First-principles data

gaseous Ir(O2CH), name: (formato)iridium / binary-encounter-Bethe (BEB) theory on G0W0 levels//ωB97X-D3(BJ) (remark: not checked against measurements; a ground state's spin is unsure) / σ$_{ion}$ (total, electron impact, 10 eV) 0.489 Å² / σ$_{ion}$ (total, electron impact, 12 eV) 1.45 Å² / σ$_{ion}$ (total, electron impact, 15 eV) 3.17 Å² / σ$_{ion}$ (total, electron impact, 20 eV) 5.81 Å² / σ$_{ion}$ (total, electron impact, 30 eV) 9.38 Å² / σ$_{ion}$ (total, electron impact, 50 eV) 12.3 Å²
a-In–Ga–Zn–O with cation ratio In:Ga:Zn = 1:2:1, O atom (bonded to 1 In, 1 Ga and 2 Zn at 1.93 to 2.28 Å), sample 7, generated by quenching, no defect introduced / LAK on r²SCAN geometries (remark: such values missed their lab check; a learned potential made the glass) / C_Q (e²qQ/h) of ¹⁷O 3.29 MHz
(101) surface of α-cristobalite SiO$_{2}$ with 4.9 Q³ silanols per nm², reaction O-GaMe2* + AcOH → O-GaMe(OAc)* + CH4 (co-reactant's ligand exchange; following O-H* + GaMe3 → O-GaMe2* + CH4; the grafted Ga is bonded to one O and one OH of the surface), lateral cell size 1.63 nm² / transition-state theory on HSE06-D3(BJ)//r²SCAN+rVV10 with a CCSD(T) cluster correction (remark: r2SCAN+rVV10 missed its lab check on barriers) / log10(k/s⁻¹) from the adsorbed state at 300 °C 5.7 / log10(k/s⁻¹) from the adsorbed state at 400 °C 6.7
ordered Hf$_{0.5}$Zr$_{0.5}$O$_{2}$ (#7), pair made of Ta on the Hf site and a H interstitial ($\mathrm{Ta_{Hf}}$–$\mathrm{H_{i}}$), M$_{tot}$ = 0 μ_B at q = 0, M$_{tot}$ = 1 μ_B at q = -1, metastable state at q = -1 / r2SCAN meta-GGA (remark: this method missed its lab check) / ε(0/-) − E$_{v}$ 4.07 eV / E$_{c}$ − ε(0/-) 0.40 eV
one Ni interstitial in phosphorus-doped silica glass with one P per eight Si, q = +1 e, averaged over the simulation cells / r2SCAN meta-GGA (remark: the glass is a bond-switching model) / atoms-in-molecules charge of Ni at the migration TS 0.79 e / total magnetization at the diffusion saddle point 1 Bohr magnetons / closest-atom distance from Ni in the transition-state configuration for migration 1.99 angstrom / saddle-point strain energy of the amorphous network during migration 0.87 eV
sapphire (alumina), pair made of N on the O site and Zn on the Al site ($\mathrm{N_{O}}$–$\mathrm{Zn_{Al}}$), charge 0, spin 1, about C1 symmetry, nucleus: Zn with 5 O at 1.91 to 2.22 Å and 1 N at 2.28 Å, part of the defect, 2.28 Å from the atom with the most spin / PBEsol on HSE06 geometries (remark: the isotropic part lacks core polarization) / ⁶⁷Zn isotropic hyperfine interaction A$_{iso}$ -7.41 MHz / axial hyperfine parameter b(⁶⁷Zn) (where A∥ = a + 2b) 3.94 MHz
CH$_{3}$F_ads on iridium (100) / rev-vdW-DF2 (remark: this method missed its lab check on binding energies) / harmonic Gibbs free energy of adsorption at 10 Pa and 200 °C 0.76 eV / harmonic Gibbs free energy of adsorption at 10 Pa and 300 °C 0.95 eV / harmonic Gibbs free energy of adsorption at 10 Pa and 400 °C 1.13 eV
W (Im-3m), step along [01-1] (that of faces tilted towards (111)) on the (211) surface, unreconstructed, one layer high, from the vicinal (855) surface with terraces 11.8 Å wide / RPBE on rescaled PBEsol geometries (remark: such dipoles came out smaller than the few measured ones) / step dipole moment per repeat unit (positive when it reduces the work function) 0.158 D
wz-GaN:Be,Ge with 25% Be and 25% Ge as percentages of all cation sites, stress-free, Ga$_{24}$Be$_{12}$Ge$_{12}$N$_{48}$ SQS supercell, one configuration, monodomain / DFT (PBEsol) (remark: the same calculation in r2SCAN+rVV10 missed its lab check) / piezo coefficient d33 1.8 pm/V / piezo coefficient d31 -1.0 pm/V / piezo coefficient d15 -1.9 pm/V / effective d33,f of a film clamped by its substrate, along c 1.40 pm/V
a-In–Ga–Zn–O with cation ratio In:Ga:Zn = 2:3:1, O atom (bonded to 2 Ga and 1 Zn; 3.28 Å from the defect) at an O vacancy (charge 0; the missing O was bonded to 2 In and 1 Ga; nearest metals Ga at 1.5 Å, In at 1.7 Å, In at 2.5 Å, Ga at 2.8 Å and Zn at 3.1 Å) / LAK on r²SCAN geometries (remark: such values missed their lab check; a learned potential made the glass) / C_Q (e²qQ/h) of ¹⁷O 5.21 MHz
IGZO, oxygen recoil atom, layered structure with Ga/Zn ordering, lattice parameters b < a < c, bonded to 1 Ga and 3 In, 182-atom cell, 0 K, knock-on direction roughly 3° off [010], 43° away from the nearest bond direction, path passing 0.2 Å from the O atom 3.3 Å ahead, one trajectory after a 15.7 eV recoil / r2SCAN meta-GGA (remark: not checked against measurements; may be off, as a trajectory didn't conserve energy well; may depend on the k-points and the cell's size) / maximum potential energy along the trajectory relative to the perfect crystal 12.27 eV
amorphous Ga-Zn oxide (Ga:Zn = 1:1), O atom (bonded to 2 Ga and 1 Zn; 3.03 Å from the defect) at an O vacancy (charge +2; the missing O was bonded to 3 Ga; nearest metals Ga at 1.8 Å, Ga at 2.2 Å, Ga at 2.5 Å, Zn at 2.9 Å and Zn at 3.8 Å) / r2SCAN meta-GGA (remark: not checked against measurements; a learned potential made the glass; includes a lasting rearrangement of the glass; without the cell's charged background, about 0.2 eV higher per unit of positive charge; with the core hole its sign may differ) / O 1s BE shift (initial state only) vs. mean O BE of the defect-free film -0.10 eV / initial-state oxygen 1s core-electron binding energy minus that of the same atom without the defect -0.18 eV
amorphous As2Se3, reaction As-Se + HCl → As-Cl + H-Se of one molecule with one As-Se bond, at one 2.42 Å bond picked for a low transition state, with the attacked As bonded to 3 Se, and the leaving Se to 2 As at an angle of 105° to the bond / PBE0-D3(BJ) on r²SCAN+rVV10 geometries (remark: a learned potential made the glass; the attacked bond doesn't fully break) / calculated HOMO–LUMO gap of the transition-state cell at Γ 2.38 eV / calculated band gap E$_{g}$ of the simulation cell (Γ point, product) 2.40 eV
aqueous reaction Si(OH)3(OC(O)(CH3)) + H3PO4 → CH3COOH + Si(OH)3(OP(O)(OH)2), 1 molar in pure water, molecules treated as undissociated, explicit solvent omitted / ωB97M-V/SMD//B3LYP-D4 (remark: checked against only a few measurements) / change in Gibbs energy on reaction at 25 °C -15.9 kJ mol⁻¹ / reaction electronic energy -21.4 kJ mol⁻¹
the reaction Ru(CH2CHCH2)2(cod)* → Ru(CH2CHCH2)(cod)* + CH2CHCH2* on Ru(0001) precovered with 7.5 O per nm², 1.59 nm² cell, cod: 1,5-cyclooctadiene / r²SCAN+rVV10//rev-vdW-DF2 (remark: the same calculation in rev-vdW-DF2 missed its lab check on clean surfaces' barriers; the saddle is mainly another motion than the bond's breaking; the clean surface's value is doubtful) / ΔΔE_TS (covered − clean, each vs. gas phase) 0.94 eV
V_O–N complex near the a-Al$_{2}$O$_{3}$/bixbyite In$_{2}$O$_{3}$(001) interface, 7.3 Å past interface 1 into the bixbyite In$_{2}$O$_{3}$ / HISS (remark: one site in one model; the defect moves or rebonds away from this site; an unsure charge correction; the same calculation in HSE06 missed its lab check) / thermodynamic charge transition level ε(+5/+4) above the valence-band maximum of bixbyite In$_{2}$O$_{3}$ 0.97 eV / thermodynamic charge transition level ε(+4/+2) above the valence-band maximum of bixbyite In$_{2}$O$_{3}$ 1.96 eV